Computed values

δ3-MoN, Re substitutional on Mo (site 1 of 2), 1 in 16; GGA-PBEsol; density of states within about 0.4 eV of the Fermi energy: 0.389 states/eV per atom
LaZnSbS [No. 166], Te substitutional on Sb, 1 in 8; r2SCAN-L (remark: doubtful: it includes the strain energy of another functional's geometry); ΔE_sub: -0.35 eV
MgSnSi2O7 [C2], Al substituting for Si, 1 in 6; vdW-DF2; total magnetic moment per cell: 1 μB; maximum atom-resolved spin moment: 0.391 μB
Pt3Pd3S11Cl [No. 8], close pair; PBE0; calculated max. energy gap near E_F: 0.900 eV; calculated occupied-unoccupied gap: 0.616 eV
Rh3NiAl6 (11-20) [No. 156], 8.2 Å film; r2SCAN meta-GGA; electron work function: 4.68 eV
As [No. 164], freestanding sheet, 4 layers; HSE06+D3(BJ); electron affinity χ: 4.19 eV
GdCoSi3 [No. 107]; r2SCAN meta-GGA; density of states within about 0.2 eV of the Fermi energy: 0.302 states/eV per atom; spin polarisation in the vicinity of the Fermi level: -0.01 %; maximum atom-resolved spin moment: 7.047 μB
Li2CrF6 [No. 136], Zn substitutional on Li, 1 in 8; PBEsol+U; total magnetic moment per cell: 9 μB; maximum atom-resolved spin moment: 2.562 μB